First-principles data

With r2SCAN+rVV10, we obtain for rhombohedral antimony selenide a shear modulus of 22 GPa and a Young's modulus of 55 GPa.